Simulation summary

| Crystal | Symmetry | System | Functional | Remark | Result |
|---|---|---|---|---|---|
| Ba8O7 | No. 225 | - | r2SCAN+rVV10 | - | density 5.96 g cm⁻³; energy above the lowest-energy combination of other phases 45 meV per atom; cohesive energy of the solid 5.11 eV/atom; electronic DOS g(EF) 0.21 per eV per atom |
| AgPtRhO4 | No. 74 | (101) surface | r²SCAN | may be polar | surface energy per unit area 1.37 J/m² |
| LiCuGe2Te3 | No. 8 | - | r2SCAN, on the structure from HSE06, of the electrons alone, at long wavelengths | - | r2SCAN refractive index 4.670; birefringence Δn (r2SCAN) 0.960 |
| BaBe2S3 | No. 63 | - | r²SCAN | - | shear modulus G 24 GPa; Young's modulus 62 GPa |